Calculated properties

initially bare RuAl(110), after adsorbing 12.0 O per nm², 1.00 nm² cell
functional: r2SCAN+rVV10
remark: a rebuilt layer, which a real surface needn't reach; from a provisional projection; r2SCAN+rVV10's magnetism here may be an artefact
mean ICOHP of remaining aluminum–ruthenium back bonds after the modification at surface Al attached to 1 added O: -1.82 eV